First-principles data

We ran DFT (LDA) on the (11-20) face of alpha-NaFeO2-type SrHfN2 in R-3m (9.9 Å film) and found that its surface energy σ is 1.75 J m⁻².